Computed values

Within DFT-r2SCAN, Hf₂Zr₂Al₃ (P6/mmm) (remark: metallic, and in good metals electrons carry most of the heat) is found to have an electronic thermal conductivity κ_e at 300 K estimated using the Wiedemann-Franz law of 29 W/mK, a B/G of 1.31, a speed of longitudinal sound waves of 5.56 km/s, a shear-wave speed c_s of 3.42 km/s, an average sound velocity of 3.78 km/s, a Θ_D of 419 K and a minimum phonon thermal conductivity of 0.96 W/mK.

Li₃Ni₅OF₁₁ (P1) was studied in r2SCAN+U shifted to the HSE06 gap, where its principal refractive index at 589 nm (55° from a) equals 1.56, its n(589 nm) at 5° from c equals 1.58 and its principal refractive index at 589 nm (31° from b) equals 1.59.